- In$_{6}$MoO$_{12}$ (R-3): PET-OMAD-S (machine-learned potential) atomic volume 12.3 Å³ per atom